| formula | space group | case | functional | calculated largest gap near EF [eV] | calculated occupied-unoccupied gap [eV] | net spin magnetization integrated over the cell [Bohr magnetons] | max. atomic spin moment ms [Bohr magnetons] |
|---|---|---|---|---|---|---|---|
| Sr3Ga3Si2SbO14 | No. 150 | cadmium-for-gallium substitution (CdGa), doped with 11.1% cadmium | HSE | 3.901 | 1.109 | 1 | 0.253 |